| Crystal | Symmetry | Method | Remark | Result |
|---|---|---|---|---|
| MoTe2 | P63/mmc | r2SCAN+rVV10 | - | layer thickness between outermost nuclei 3.59 Å; layer strain when freed 0.0 %; layer spacing in the crystal 7.09 Å; shortest contact between layers 4.05 Å |
| NaH<sub>4</sub>I | #71 | r2SCAN+rVV10 | The exfoliation energy lies outside the usual range, so it may be wrong | layer thickness between outermost nuclei 5.16 Å; layer spacing in the crystal 6.42 Å; shortest contact between layers 2.95 Å |
| Ni<sub>11</sub>Ge<sub>2</sub>Se<sub>4</sub> | #99 | r2SCAN+rVV10 | - | layer thickness between outermost nuclei 15.53 Å; layer strain when freed 0.0 %; layer spacing in the crystal 18.10 Å; shortest contact between layers 3.60 Å |
| Ni2Te2BrCl | Pmm2 | r2SCAN+rVV10 | - | layer thickness between outermost nuclei 5.25 Å; layer spacing in the crystal 7.17 Å; shortest contact between layers 3.68 Å |
| BiLaOS<sub>2</sub> | #129 | r2SCAN+rVV10 | - | layer thickness between outermost nuclei 10.78 Å; layer strain when freed -0.2 %; layer spacing in the crystal 13.98 Å; shortest contact between layers 3.36 Å |
| CH<sub>4</sub>LiN<sub>3</sub> | #14 | r2SCAN+rVV10 | - | layer thickness between outermost nuclei 6.30 Å; layer spacing in the crystal 6.97 Å; shortest contact between layers 2.17 Å |
| BiYOS<sub>2</sub> | #129 | r2SCAN+rVV10 | - | layer thickness between outermost nuclei 10.92 Å; layer strain when freed -0.2 %; layer spacing in the crystal 13.93 Å; shortest contact between layers 3.39 Å |
| Ca2I3Cl | C2/m | r2SCAN+rVV10 | - | layer thickness between outermost nuclei 4.25 Å; layer spacing in the crystal 6.95 Å; shortest contact between layers 4.15 Å |
| Ta<sub>2</sub>ScS<sub>6</sub> | #12 | r2SCAN+rVV10 | - | layer thickness between outermost nuclei 2.99 Å; layer strain when freed 0.0 %; layer spacing in the crystal 5.87 Å; shortest contact between layers 3.48 Å |
| ZnCuCaSr | #160 | r2SCAN+rVV10 | - | layer thickness between outermost nuclei 3.84 Å; layer strain when freed 0.5 %; layer spacing in the crystal 7.50 Å; shortest contact between layers 4.32 Å |
| BaO<sub>2</sub>F<sub>3</sub> | #2 | r2SCAN+rVV10 | - | layer thickness between outermost nuclei 6.62 Å; layer spacing in the crystal 7.63 Å; shortest contact between layers 2.86 Å |
| SnP<sub>2</sub>Se<sub>3</sub>S<sub>3</sub> | #146 | r2SCAN+rVV10 | - | layer thickness between outermost nuclei 3.38 Å; layer strain when freed 0.2 %; layer spacing in the crystal 6.62 Å; shortest contact between layers 3.74 Å |